We ran optB88-vdW//rev-vdW-DF2 on B13N2 [R-3m] (remark: not checked against measurements; has imaginary modes; its phonons are doubtful) and found that its harmonic Gibbs formation energy at 200 °C and 1 bar N2, vs. α-boron and N2 gas is -0.187 eV/atom, its harmonic Gibbs formation energy at 300 °C and 1 bar N2, vs. α-boron and N2 gas is -0.177 eV/atom and its harmonic Gibbs formation energy at 400 °C and 1 bar N2, vs. α-boron and N2 gas is -0.167 eV/atom.
When Zr3Si [P42/n] is calculated with RPBE//rev-vdW-DF2 (remark: not checked against measurements), the free energy of formation at 200 °C from harmonic phonons is -0.554 eV/atom, the free energy of formation at 300 °C from harmonic phonons is -0.552 eV/atom and the free energy of formation at 400 °C from harmonic phonons is -0.549 eV/atom.
When D022 Al3Ti [I4/mmm] is calculated with RPBE//rev-vdW-DF2 (remark: not checked against measurements), the free energy of formation at 200 °C from harmonic phonons is -0.359 eV/atom, the free energy of formation at 300 °C from harmonic phonons is -0.353 eV/atom and the free energy of formation at 400 °C from harmonic phonons is -0.346 eV/atom.
We ran optB88-vdW//rev-vdW-DF2 on CuP2 [P2_1/c, monoclinic] (remark: not checked against measurements) and found that its harmonic Gibbs free energy of formation at 200 °C from solid Cu and black phosphorus is -0.122 eV/atom, its harmonic Gibbs free energy of formation at 300 °C from solid Cu and black phosphorus is -0.121 eV/atom and its harmonic Gibbs free energy of formation at 400 °C from solid Cu and black phosphorus is -0.121 eV/atom.
We ran RPBE//rev-vdW-DF2 on ZrZn22 [Fd-3m, cubic] (remark: not checked against measurements) and found that its free energy of formation at 200 °C from harmonic phonons is -0.058 eV/atom, its free energy of formation at 300 °C from harmonic phonons is -0.058 eV/atom and its free energy of formation at 400 °C from harmonic phonons is -0.057 eV/atom.
We ran RPBE//rev-vdW-DF2 on WOCl4 [I4, tetragonal] (remark: not checked against measurements; has imaginary modes) and found that its formation free energy at 200 °C, harmonic approximation, from elemental solid W plus O2 and Cl2 gases at 1 and 1 bar respectively is -0.788 eV/atom, its formation free energy at 300 °C, harmonic approximation, from elemental solid W plus O2 and Cl2 gases at 1 and 1 bar respectively is -0.723 eV/atom and its formation free energy at 400 °C, harmonic approximation, from elemental solid W plus O2 and Cl2 gases at 1 and 1 bar respectively is -0.659 eV/atom.
We ran rev-vdW-DF2 on MoOCl4 [P-1, triclinic] (remark: not checked against measurements; has imaginary modes) and found that its formation free energy at 200 °C, harmonic approximation, from elemental solid Mo plus O2 and Cl2 gases at 1 and 1 bar respectively is -0.905 eV/atom, its formation free energy at 300 °C, harmonic approximation, from elemental solid Mo plus O2 and Cl2 gases at 1 and 1 bar respectively is -0.842 eV/atom and its formation free energy at 400 °C, harmonic approximation, from elemental solid Mo plus O2 and Cl2 gases at 1 and 1 bar respectively is -0.780 eV/atom.
When IrAl3 [P6_3/mmc, hexagonal] is calculated with r2SCAN+rVV10//rev-vdW-DF2 (remark: not checked against measurements), the free energy of formation at 200 °C from harmonic phonons is -0.706 eV/atom, the free energy of formation at 300 °C from harmonic phonons is -0.703 eV/atom and the free energy of formation at 400 °C from harmonic phonons is -0.700 eV/atom.
We ran RPBE//rev-vdW-DF2 on V6Si5 [Ibam, orthorhombic] (remark: not checked against measurements) and found that its free energy of formation at 200 °C from harmonic phonons is -0.503 eV/atom, its free energy of formation at 300 °C from harmonic phonons is -0.498 eV/atom and its free energy of formation at 400 °C from harmonic phonons is -0.493 eV/atom.
We ran r2SCAN+rVV10//rev-vdW-DF2 on Nb2P [Pmma, orthorhombic] (remark: not checked against measurements) and found that its harmonic Gibbs free energy of formation at 200 °C from solid Nb and black phosphorus is -0.915 eV/atom, its harmonic Gibbs free energy of formation at 300 °C from solid Nb and black phosphorus is -0.908 eV/atom and its harmonic Gibbs free energy of formation at 400 °C from solid Nb and black phosphorus is -0.900 eV/atom.
We ran r2SCAN+rVV10//rev-vdW-DF2 on Rh3Si4 [Pnma, orthorhombic] (remark: not checked against measurements) and found that its free energy of formation at 200 °C from harmonic phonons is -0.739 eV/atom, its free energy of formation at 300 °C from harmonic phonons is -0.739 eV/atom and its free energy of formation at 400 °C from harmonic phonons is -0.739 eV/atom.
When WAl12 [Im-3] is calculated with RPBE//rev-vdW-DF2 (remark: not checked against measurements), the free energy of formation at 200 °C from harmonic phonons is -0.062 eV/atom, the free energy of formation at 300 °C from harmonic phonons is -0.060 eV/atom and the free energy of formation at 400 °C from harmonic phonons is -0.058 eV/atom.
We ran optB88-vdW//rev-vdW-DF2 on hexagonal Pd2Si (remark: not checked against measurements; counts from a falsely ferromagnetic state of an element) and found that its free energy of formation at 200 °C from harmonic phonons is -0.623 eV/atom, its free energy of formation at 300 °C from harmonic phonons is -0.626 eV/atom and its free energy of formation at 400 °C from harmonic phonons is -0.630 eV/atom.
We ran r2SCAN+rVV10//rev-vdW-DF2 on α-MoCl2 (remark: not checked against measurements) and found that its Gibbs free energy of formation at 200 °C from solid Mo and Cl2 gas at 1 bar (harmonic approximation) is -0.917 eV/atom, its Gibbs free energy of formation at 300 °C from solid Mo and Cl2 gas at 1 bar (harmonic approximation) is -0.862 eV/atom and its Gibbs free energy of formation at 400 °C from solid Mo and Cl2 gas at 1 bar (harmonic approximation) is -0.808 eV/atom.
When CuO [P4_2/mmc, tetragonal] is calculated with rev-vdW-DF2 (remark: not checked against measurements; open d shells are described poorly without a U), the Gibbs free energy of formation at 200 °C from solid Cu and O2 gas at 1 bar (harmonic approximation) is -0.460 eV/atom, the Gibbs free energy of formation at 300 °C from solid Cu and O2 gas at 1 bar (harmonic approximation) is -0.416 eV/atom and the Gibbs free energy of formation at 400 °C from solid Cu and O2 gas at 1 bar (harmonic approximation) is -0.371 eV/atom.
We ran rev-vdW-DF2 on wurtzite ZnO [P63mc] (remark: not checked against measurements; has imaginary modes) and found that its Gibbs free energy of formation at 200 °C from solid Zn and O2 gas at 1 bar (harmonic approximation) is -1.296 eV/atom, its Gibbs free energy of formation at 300 °C from solid Zn and O2 gas at 1 bar (harmonic approximation) is -1.246 eV/atom and its Gibbs free energy of formation at 400 °C from solid Zn and O2 gas at 1 bar (harmonic approximation) is -1.196 eV/atom.